DFT results

m-ZrO2, H_i defect, charge +1, atom: Zr with 7 O at 2.04 to 2.25 Å, 2.7 Å from the defect
functional: PBEsol ΔSCF on r²SCAN geometries
remark: such values missed their lab check, which had only other elements
binding-energy shift of the Zr 3d photoemission peak from its position in the defect-free material: 0.34 eV

amorphous SiO2 with an orthorhombic Hf0.5Zr0.5O2(100) overlayer, Zr atom (bonded to 1 H at 1.99 Å and 7 O at 2.07 to 2.44 Å; bonded to the added H; 3.6 Å into the orthorhombic Hf0.5Zr0.5O2 from the interface) at interstitial H (charge -1; 3.4 Å into the orthorhombic Hf0.5Zr0.5O2 from the interface) in a stack
functional: HSE06 ΔSCF
remark: atoms' shifts narrowly missed their lab check; one small model of the interface; the alloy is an ordered stand-in
core-level Zr 3d binding-energy shift (relative to the mean line inside the orthorhombic Hf0.5Zr0.5O2 without the defect): -0.76 eV

HfZrO4 (Pc), Al on Hf's site next to a vacancy of O, polar orthorhombic phase, Hf and Zr in alternate (001) planes, charge +1, on the O site with 2 Hf at 2.04 to 2.13 Å and 1 Zr at 2.17 Å, atom: Zr with 6 O at 2.01 to 2.18 Å, 2.4 Å from the defect
functional: HSE06 ΔSCF on r²SCAN geometries
remark: such values missed their lab check, which had only other elements
binding-energy shift of the Zr 3d photoemission peak from its position in the defect-free material: 0.22 eV

zircon (ZrSiO4), H_i-H_i associate, charge 0, atom: Zr with 8 O at 2.14 to 2.28 Å and 2 H at 2.22 Å, 2.2 Å from the defect
functional: r²SCAN ΔSCF
remark: such values missed their lab check, which had only other elements
binding-energy shift of the Zr 3d photoemission peak from its position in the defect-free material: 0.15 eV
initial-state contribution to the Zr 3d core-level shift relative to the perfect crystal: 0.21 eV
core-hole screening component of the zirconium 3d XPS chemical shift vs. the defect-free crystal: -0.06 eV